Simulation summary

We ran DFT (PBEsol) on Ni2ZnO4 spinel (spin-unpolarized) and found that its lattice constant a is 8.156 Å, its density is 6.042 g/cm³ and its mean distance to the nearest neighbour is 1.937 Å.
We ran LAK on Nb4CN3 [Cmmm] (+4.5% shear, axes [001] and [100]) and found that its density of states within about 0.2 eV of the Fermi level is 0.366 states/eV per atom.
We ran PET-OMat-S (machine-learned potential) on Sb3O7F [Cmmm] ((010) in-plane biaxial strain of -1%) and found that its energy relative to the unstrained cell is 3.769 meV/atom and its mean in-plane stress, positive in tension is -4.917 GPa.
We ran AM05 on NbMoAs2 [P-6m2] (+2.4% shear strain between [1-100] and [11-20]) and found that its density of states within about 0.2 eV of the Fermi level is 0.702 states/eV per atom, its energy relative to the unstrained cell is 2.033 meV/atom and its shear stress is 1.625 GPa.